Computed values

Formula  Case  Method  Remark  Result
Si(110) with H termination away from the reaction site  reaction SiHCl3(g) → SiHCl2* + Cl* (dissociative adsorption) at two bonded surface atoms (bare Si and bare Si), 1.25 nm² slab cell  HSE06-D3(BJ)//r²SCAN+rVV10 with a ωB97M-V cluster correction  r2SCAN+rVV10 missed its lab check on barriers  activation barrier (from the adsorbed state) 0.23 eV; transition-state energy (relative to the separated reactants) -0.27 eV; reverse barrier 2.21 eV; overall barrier (largest rise from any state to a later one) 0.23 eV
2×1-reconstructed Si(001), otherwise H-terminated  reaction BH2* + H* → BH* + H2(g) (elimination from an adsorbed fragment; the group's H leaves with the other site's H) at the two atoms of one dimer (Ge-BH2 and Ge-H), 2.36 nm² slab cell  r²SCAN+rVV10  not checked against measurements; other bonds change too; the surface rearranged as it relaxed  activation barrier (from the start of the path) 1.57 eV; reverse barrier (from the adsorbed products) 0.15 eV
NH₂/NH-terminated β-Si₃N₄(0001) (6.0 NH₂ nm⁻², 6.0 NH nm⁻²)  reaction N-BCl2* + NH3 → N-BCl(NH2)* + HCl (co-reactant's ligand exchange; following N-H* + BCl3 → N-BCl2* + HCl; the grafted B is bonded to one NH of the surface), 1.50 nm² slab cell  ωB97M-V//r²SCAN+rVV10 with a CCSD(T) cluster correction  r2SCAN+rVV10 missed its lab check on barriers  activation barrier (from the adsorbed state) 0.45 eV; transition-state energy (relative to the separated reactants) -0.43 eV; reverse barrier (from the adsorbed products) 0.65 eV; overall barrier (largest rise from any state to a later one, desorption included) 0.99 eV
clean W(110)  reaction MoF6 → MoF4* + F* + F* (in which further bonds part too), lateral cell area: 1.13 nm²  rev-vdW-DF2//r²SCAN+rVV10  r2SCAN+rVV10 missed its lab check on barriers; a higher saddle may lie on the way; a structure isn't fully relaxed; its electronic state is in doubt; other bonds change too; the saddle may be that of another motion  activation barrier (from the adsorbed state) -0.02 eV; transition-state energy (relative to the separated reactants) -2.61 eV
clean monoclinic HfO₂(001) surface  etch step Cl2(g) → Cl (on 1 Hf and 1 O) + Cl (on 2 Hf) (Cl2 breaking its Cl-Cl bond), lateral cell area of 1.06 nm²  RPBE//r²SCAN+rVV10  not checked against measurements; a barrierless path may exist; a higher saddle may lie on the way; the saddle covers only a later part of the step; the saddle may be that of another motion; the surface is metastable, as it has a lower form  activation barrier (from the start of the path) -0.02 eV; transition-state energy (relative to the separated reactants) -0.39 eV; overall barrier (largest rise from any state to a later one) 0.00 eV
OH-terminated amorphous SiO₂ (4.1 OH/nm²)  reaction O-SiHMe2* + H2O → O-SiMe2(OH)* + H2 (co-reactant's ligand exchange; following O-H* + SiH2Me2 → O-SiHMe2* + H2; the grafted Si is bonded to one O of the surface), 1.45 nm² slab cell  rev-vdW-DF2//r²SCAN+rVV10  r2SCAN+rVV10 missed its lab check on barriers; one patch of a glass that a learned potential made  activation barrier (from the adsorbed state) 1.27 eV; transition-state energy (relative to the separated reactants) 0.79 eV; reverse barrier (from the adsorbed products) 2.08 eV
amorphous SiBCN with 8% H (modelled as Si28B24N54C8H10)  reaction B-C + NH3 → B-NH2 + H-C of one molecule with one B-C bond, mean over 3 typical bonds  rev-vdW-DF2 on r²SCAN+rVV10 geometries  barely checked against measurements; the glass is a bond-switching model; this glass's gap and easiest reactions may be those of defects; probably about 0.2 eV too low, to judge by coupled cluster on molecules; at some sites it includes the molecule's move from another atom, where it may react more easily  activation barrier (from the molecule's lowest state beside the bond) 2.63 eV
a-Al₂O₃ with a surface OH coverage of 7.2 per nm²  reaction Hf(NO3)4 → Hf(NO3)3* + NO3*, lateral cell area: 1.11 nm²  r²SCAN+rVV10  this method missed its lab check on barriers; a lower path may exist; includes a surface proton's move; one patch of a glass that a learned potential made; other bonds change too; the slab has a lower form  activation barrier (from the adsorbed state) 1.80 eV
clean Cu(111)  reaction SiMe3(NEt2) → SiMe3* + NEt2* (SiMe3(NEt2) = (diethylamino)trimethylsilane), lateral cell area: 0.88 nm²  RPBE//r²SCAN+rVV10  r2SCAN+rVV10 missed its lab check on barriers; crowded by its periodic images  activation barrier (from the adsorbed state) 2.67 eV; transition-state energy (relative to the separated reactants) 3.43 eV
Ta(110) at a terrace loading of 3.3 Cl/nm²  etch step *TaCl3 + *Cl → TaCl4(g) (the Ta is an adatom, and takes Cl from the terrace), lateral cell area of 1.23 nm²  RPBE//r²SCAN+rVV10  not checked against measurements; a structure isn't fully relaxed; its electronic state is in doubt  activation barrier 0.75 eV; reverse barrier (from an intermediate) 0.05 eV
model native oxide of Mo: a-MoO₃, 4.1 OH nm⁻²  reaction C6H11O* + H* → C6H12O at a full inhibitor layer of 3-hexyne (bound by hexyne + H* → C6H11*; 2.7 per nm²), lateral cell area: 1.46 nm²  r²SCAN+rVV10  this method missed its lab check on layers' densities and losses; one patch of a glass that a learned potential made; the reference surface relaxed to a lower form  activation barrier 1.31 eV; reaction energy (to the adsorbed products) 0.85 eV; reaction energy (to the separated products) 2.72 eV; desorption energy of the gaseous product 1.86 eV
bare Ge(100), with buckled dimers (p(2×2))  reaction GeH4 → GeH3* + H*, 1.28 nm² cell  optB88-vdW//r²SCAN+rVV10  r2SCAN+rVV10 missed its lab check on barriers; a lower path may exist  activation barrier (from the adsorbed state) 0.61 eV; transition-state energy (relative to the separated reactants) 0.26 eV